First-principles data

compound  space group  system  theory  remark  result  measured
ordered SrNi2Mg1.5Zn1.5  P6/mmm, #191  -  OFR2  -  density of states within about 0.4 eV of the Fermi level 0.512 states/eV per atom; energy relative to the Cmmm order 6.356 meV/atom  -
ordered CaHf0.5Ti0.5O3  I4/m, #87  uniaxial ε_[100] = +2.4%, ε_⊥ = 0  vdW-DF2  -  energy relative to the unstrained cell 5.077 meV/atom; uniaxial stress, positive in tension 5.503 GPa  -
MoPt4Ni3  I4/mmm, #139  -  r2SCAN  -  calculated band gap 0.00 eV  -
AcLaTl2Te3Se  C2/m, #12  +1% biaxial strain in (001), no Poisson relaxation  PET-OMat-S (machine-learned potential)  -  energy relative to the unstrained cell 1.490 meV/atom; mean in-plane stress, positive in tension 0.596 GPa  -
ordered Fe2CoSn0.25Ge0.75  P-43m, #215  -  r2SCAN  -  density of states within about 0.4 eV of the Fermi level 0.641 states/eV per atom; spin polarisation near the Fermi level -41.05 %; shear modulus (Hill average) 74.84 GPa; Young's modulus (Hill average) 195.2 GPa; elastic constant C11 209.4 GPa; elastic constant C12 144.8 GPa  -
NbMo  Pm-3m  -1% uniaxial strain along [110]  PET-OMAD-S (machine-learned potential)  -  energy relative to the unstrained cell 0.725 meV/atom; uniaxial stress, positive in tension -1.386 GPa  -
CoPd  Pmma, #51  under an applied pressure of 20 GPa  HSE06  -  net magnetic moment 1.26 μB per atom  CoPd (Fm-3m) at ambient pressure: saturation moment per atom 1.16 μB (extrapolated to 0 K and infinite field, magnetic induction)
ordered PbS0.2Se0.2Te0.6  R3m, #160  -  HSE06  -  calculated smallest direct gap 1.591 eV  -
vanadium ditelluride  P63mc, #186  -  r2SCAN+rVV10  -  density of states within about 0.2 eV of the Fermi level 0.702 states/eV per atom; spin polarisation near the Fermi level 74.97 %; largest spin moment on one atom 1.595 μB  -
LiZn2GaS4  I-42m, #121  -1.6% equibiaxial strain in (100)  r2SCAN  -  volume 19.4 Å³ per atom  -
Hf2Pt3Ru3  Pmmm  -  rev-vdW-DF2  doubtful: it includes the strain energy of another functional's geometry  formation energy -0.70 eV per atom  -
Hf8NiCo3  P4/mmm, #123  +2.25% equibiaxial strain in (001)  PBEsol  -  density of states within about 0.4 eV of the Fermi level 1.039 states/eV per atom; spin polarisation near the Fermi level -9.48 %; largest spin moment on one atom 0.544 μB; energy relative to the unstrained cell 11.67 meV/atom; mean in-plane stress, positive in tension 4.923 GPa  -
CrPt5P  P4/mmm  spins ferromagnetic  r2SCAN  -  density of states within about 0.4 eV of the Fermi level 0.671 states/eV per atom; spin polarisation near the Fermi level 63.88 %; largest spin moment on one atom 3.446 μB  -
CoZr4N5  I4/m  no spin  HSE06  -  calculated band gap 0.00 eV  -
NbAs2  C2/m  -  r2SCAN  -  shortest distance from Nb to its first shell of neighbours 2.670 Å; longest distance from Nb to its first shell of neighbours 3.415 Å  -
manganese dihydride  I4/mmm, #139  under an applied pressure of 15 GPa  PBEsol  not the ground state  volume 4.9 Å³ per atom  -
Ti3Ru2Fe  P4/mmm, #123  -  r2SCAN  -  density of states within about 0.2 eV of the Fermi level 0.235 states/eV per atom  -
BeZn2SeTe2  Imm2, #44  -  HSE06  -  lattice constant a 4.092 Å; lattice constant b 12.39 Å; lattice constant c 5.823 Å; density 5.332 g/cm³; mean distance to the nearest neighbour 2.420 Å  -
ordered Cs2NaSb0.5P0.5  P-6m2, #187  -  r2SCAN  -  formation energy -0.44 eV per atom  -
C7H5NO5  P-1  +1.5% biaxial strain in the (001) plane  HSE06+D3  -  longest distance from H to its first shell of neighbours 1.082 Å  -
Ba6Ni5O15  R32, #155  -  AK13  -  net magnetic moment 0.08 μB per atom  -
Rh2In3  P-3m1, #164  -  PBEsol+DMFT  -  largest lasting moment of a d shell in the paramagnet 0.053 μB; largest instantaneous moment of a d shell 1.133 μB; mass enhancement of the quasiparticles 1.083  -
antimony sulfide  R-3c, #167  -  r2SCAN  -  density 4.015 g/cm³; mean distance to the nearest neighbour 2.561 Å; lattice constant a 7.557 Å; lattice constant c 17.04 Å; mean distance from the S site to its 4 nearest neighbours 2.820 Å  Sb2S3 (Pnma): density 4.64 g/cm³ (288 to 298 K)
ordered Al0.8In0.2P0.4Sb0.6  Imm2, #44  -0.75% [001] uniaxial strain  WC  -  calculated band gap 0.73 eV  -